Simulation summary

* RuAu8Cs8I15Br8 (space group P1): r2SCAN+rVV10 (remark: the magnetic order is undecided) magnetic moment 0.10 Bohr magnetons per atom
* Ti4Sr4O11 (space group Amm2): r2SCAN mass per unit volume 4.97 g cm⁻³, formation energy with respect to competing phases 35 meV atom⁻¹, cohesive energy 6.33 eV per atom, DOS at E_F 0.22 per eV per atom
* AlLa3Se6 (space group Cmc2_1): r2SCAN mass per unit volume 5.14 g cm⁻³, formation energy with respect to competing phases 6 meV atom⁻¹, cohesive energy 5.08 eV per atom
* Sn2Cd2SbAs3 (space group C2): HSE06 computed lowest direct bandgap 0.18 eV, computed E_g (with SOC) 0.05 eV
* β-NaFeO2-type InLiSe2(010) slab: r2SCAN semilocal electron affinity χ = E_vac − E_C 4.17 eV
* Zn10Rh18MoB8 (space group P4/mbm): r2SCAN heat of formation -0.42 eV per atom
* Fe13Si3(110) slab (space group Pm-3m): RPBE adsorption energy of atomic oxygen at the GGA-RPBE level -0.665 eV
* Ir7FeSr24O48 (space group P-1): r2SCAN heat of formation -2.31 eV per atom